First-principles data

Crystal & Space group & measured & Functional & Remark & Log moment slope with log volume & Hydrostatic bulk modulus [GPa] \\
\hline
LuCo2Ge2 & No. 139 & - & r2SCAN & - & 11.6 & 117 \\
Cu2NiSnS4 & No. 1 & - & r2SCAN & - & 0.72 & 75.8 \\
Y2FeGa6 & No. 225 & - & r2SCAN & - & 1.51 & 82.8 \\
Co2Pd2O7 & No. 227 & - & r²SCAN+U & - & 1.07 & 179 \\
ScFeAl4 & No. 51 & - & r2SCAN & - & 5.12 & 97.9 \\
ScZrPd2 & No. 123 & - & r2SCAN & - & 1.12 & 130 \\
MgZrCoRh & No. 216 & - & r2SCAN & - & 2.37 & 130 \\
CrFeAs & No. 216 & - & r2SCAN & - & 1.55 & 73.6 \\
Y12Fe6Sn & No. 204 & - & r2SCAN & - & 0.84 & 54.9 \\
Ba3Ga2NbO9 & No. 164 & - & r2SCAN & - & 0.24 & 160 \\
ScHfMn4 & No. 216 & - & r2SCAN & - & 1.36 & 81.4 \\
FeNiCuGe2 & No. 51 & - & r2SCAN & - & 2.26 & 138 \\
Sc3Co2Ge4 & No. 12 & - & r2SCAN & - & 2.87 & 109 \\
MnCr4Te8 & R-3m & - & r²SCAN+rVV10 & - & 0.42 & 41.0 \\
Zr2Co2Si & No. 65 & - & r2SCAN & - & 3.59 & 121 \\
V3Cr2Ru & No. 123 & - & r2SCAN & - & 5.72 & 172 \\
Ti6ZnGa & No. 200 & - & r2SCAN & - & 7.21 & 116 \\
Ta6V5Ru & No. 71 & - & r2SCAN & - & 5.56 & 185 \\
YMn3Si2 & No. 12 & - & r2SCAN & - & 1.32 & 77.1 \\
hcp Tm & No. 194 & bulk modulus 44.5 GPa (hcp, 300 K, adiabatic) & r2SCAN & 4f moments left out & 0.49 & 45.3 \\
MnNiRhGa & No. 216 & - & r2SCAN & - & 0.36 & 182 \\
LiMo3O4(PO4)3 & No. 2 & - & r²SCAN+U & - & 0.14 & 53.6 \\
Y3GaS & No. 63 & - & r²SCAN+rVV10 & - & 1.93 & 72.4 \\
EuAu5 & P6/mmm & - & r2SCAN & - & 0.01 & 108 \\
ZrRh2Au & No. 123 & - & r2SCAN & - & 5.11 & 209 \\
Ba3Al & No. 63 & - & r2SCAN & - & 0.66 & 11.2 \\
CaMg30FeO32 & No. 123 & - & r²SCAN+U & - & 0.00 & 164 \\
LaNiRhAsP & No. 129 & - & r2SCAN & - & 4.66 & 141 \\
Ca2HfRuO6 & P21/c & - & r2SCAN & - & 0.06 & 180 \\
EuB5O7F3 & No. 36 & - & r2SCAN & - & 0.00 & 33.4 \\
pyrochlore Eu2Pt2O7 & - & - & r2SCAN & - & 0.26 & 195 \\
Zr6In2N & No. 225 & - & r2SCAN & - & 0.25 & 120 \\